When the (10-10) MgCd2O3 surface (P-3m1) (8.4 Å film) is calculated with DFT (PBE), the average nearest-neighbor distance is 2.143 angstrom, the distance between the top and bottom atomic planes of the slab is 7.258 angstrom and the minimum atomic pair distance r_min is 1.974 angstrom.
We ran MS2 on K4TaNb3S12 (R3m) and found that its direction-averaged hole mass m_h (harmonic mean) is 0.694 m₀.
We ran r²SCAN+D3(BJ) on an isolated sheet of HfZr2Se6 (R-3) (1 layer) and found that its conduction-band effective mass is 0.40 m₀.
When a neutral Cd_Mg center in ordered Mg0.5Cd0.5Te (P3m1) (36-atom cell) is calculated with mBJ, the computed largest gap near E_F is 2.289 eV and the computed occupied-unoccupied gap is 2.289 eV.
We ran r2SCAN meta-GGA on the (001) surface of RuTe2 (Pa-3) (9.6 Å film) and found that its surface energy per unit area is 0.89 J/m2.
When the (10-10) ordered Hf0.5Ti0.5N surface (P-3m1) (10.5 Å film) is calculated with DFT (PBE), the density of electronic states g(E) within roughly 0.2 eV on either side of the Fermi level is 0.426 states/eV per atom.
When the (100) BaMg2Pb2 surface (P4/nmm) (9.9 Å film) is calculated with DFT (PBE), the E_vac − E_F is 3.47 eV.
When the (001) surface of MgTa2O6 (P42/mnm) (13.8 Å film) is calculated with HSE06@PBE, the conduction band minimum below the vacuum level is 4.07 eV.
We ran DFT (PBE) on the (100) ScCu3 surface (I4/mmm) (7.9 Å film) and found that its E_vac − E_F is 3.84 eV.
Experiment gives bulk Al2O3 (α, R-3c) a band gap of 8.8 eV (300 K). We ran AM05 on the (11-20) Al2O3 surface (R3m) (6.0 Å film) and found that its computed band-gap energy is 4.05 eV.
When the (10-10) surface of w-BN (P63mc) (8.8 Å film) is calculated with PET-OMAD-S (machine-learned potential), the surface energy per unit area is 2.26 J/m2.
When the (11-20) CoCuSn2 surface (P-3m1) (6.0 Å film) is calculated with DFT-LDA, the E_vac − E_F is 4.43 eV.